DFT results

Hf$_{3}$ZrNb$_{4}$N$_{8}$ (P$\bar{6}$m2), neutral Hf antisite on the Nb site (site 2 of 2), 32-atom cell, from the pure elements; r²SCAN; E$_{form}$: -1.15 eV
Sn2S2TeSe (P3m1), neutral Sn-on-Te antisite (site 2 of 2), 36-atom cell, from the pure elements; PET-OMat-S (machine-learned potential) (remark: doubtful: it includes the strain energy of another functional's geometry); E$_{form}$: -0.32 eV
aluminum arsenide, neutral interstitial Al, 32-atom cell, Al-rich; LAK (remark: doubtful: it includes the strain energy of another functional's geometry); E$_{form}$: 4.84 eV
LiAg (P3m1), neutral vacant Ag site (site 1 of 2), 36-atom cell, Ag-rich; PET-OMat-S (machine-learned potential); E$_{form}$: 0.83 eV
Si$_{2}$P$_{2}$O (Cmc2$_{1}$), neutral vacant P site, 30-atom cell, from the pure elements; LDA (remark: doubtful: it includes the strain energy of another functional's geometry); E$_{form}$: 3.20 eV
zinc-blende GaN (F-43m), neutral N vacancy, 32-atom cell, N-rich; GGA-PBE; E$_{form}$: 3.56 eV
Li$_{6}$Cl$_{5}$Br (P2/m), neutral vacant Cl site (site 2 of 3), 24-atom cell, from the pure elements; SevenNet-l3i5 (machine-learned potential); E$_{form}$: 3.31 eV
Al2Cu (P-3m1), neutral Cu interstitial, 27-atom cell, Cu-rich; MACE-MPA-0 (machine-learned potential); E$_{form}$: 1.25 eV